First-principles data

PBEsol (partly with r2SCAN force constants) + T-matrix and Boltzmann transport predicts that La on Si's site in 4H-SiC (space group P63mc) (4H polytype, quasi-cubic (k) Si site, neutral, 1 unpaired electron, 1e20 defects/cm³) (remark: the same calculation in r2SCAN missed its lab check; leaves out scattering by the defect's spin or reorientation; from a small supercell, whose images affect the defect strongly; the force constants are rough; sensitive to a small gap between the defect's levels) has a mean phonon-defect scattering rate from the force-constant change alone (2 THz) of 2.7 ns⁻¹, a mean phonon-defect scattering rate from the force-constant change alone (3 THz) of 39 ns⁻¹, a mean phonon-defect scattering rate from the force-constant change alone (4 THz) of 520 ns⁻¹, a mean phonon-defect scattering rate from the force-constant change alone (6 THz) of 140 ns⁻¹, a mean phonon-defect scattering rate from the force-constant change alone (8 THz) of 110 ns⁻¹ and a mean phonon-defect scattering rate from the force-constant change alone (12 THz) of 67 ns⁻¹.
PBEsol (partly with r2SCAN force constants) + T-matrix and Boltzmann transport predicts that strontium substituting for zinc (SrZn) in indium gallium zinc oxide (space group R3m) (ordered host, 1×10²⁰ defects per cm³ in charge state 0) (remark: the same calculation in r2SCAN missed its lab check; the real, disordered material conducts heat much less well) has a mean phonon-defect scattering rate from the force-constant change alone (0.5 THz) of 0.18 ns⁻¹, a mean phonon-defect scattering rate from the force-constant change alone (1 THz) of 3.8 ns⁻¹, a mean phonon-defect scattering rate from the force-constant change alone (1.5 THz) of 44 ns⁻¹, a mean phonon-defect scattering rate from the force-constant change alone (2 THz) of 110 ns⁻¹, a mean phonon-defect scattering rate from the force-constant change alone (3 THz) of 71 ns⁻¹ and a mean phonon-defect scattering rate from the force-constant change alone (4 THz) of 35 ns⁻¹.